PBEsol+DMFT gives the Mn<sub>Nb</sub> defect in trigonal C<sub>3</sub>Mo<sub>2</sub>NbW<sub>3</sub> [No. 156] (sublattice concentration 1/4) a maximum long-time d-shell magnetic moment in the paramagnetic phase of 0.677 Bohr magnetons and a highest instantaneous on-site magnetic moment of the d electrons of 2.151 Bohr magnetons. PBEsol+DMFT gives rhombohedral HfMoO<sub>6</sub>V<sub>2</sub> [No. 146] a maximum long-time d-shell magnetic moment in the paramagnetic phase of 2.494 Bohr magnetons and a highest instantaneous on-site magnetic moment of the d electrons of 2.709 Bohr magnetons.